MgZrPd in P-62m / HSE06 (remark: without LO-TO splitting) / top zone-centre optical mode 322 1/cm
Hf5Fe4Al in P4/mmm / PBEsol (remark: without LO-TO splitting) / top zone-centre optical mode 278 1/cm
NaScBi2O6 in R3 / SevenNet-0 (machine-learned potential) (remark: without LO-TO splitting) / top zone-centre optical mode 497 1/cm
Sc2PdGa2 in P4/mbm / SevenNet-l3i5 (machine-learned potential) (remark: without LO-TO splitting) / top zone-centre optical mode 266 1/cm
Sc3Co4Si4 in Immm / PET-OMat-S (machine-learned potential) (remark: without LO-TO splitting) / top zone-centre optical mode 407 1/cm
Zr4IrRh3As4 in P-43m / PBEsol (remark: without LO-TO splitting) / top zone-centre optical mode 249 1/cm
Cu3HgTe4 in P-43m / SevenNet-l3i5 (machine-learned potential) (remark: without LO-TO splitting) / top zone-centre optical mode 143 1/cm
Cu2ZrS3 in P2_1/m / rVV10 (remark: without LO-TO splitting) / top zone-centre optical mode 376 1/cm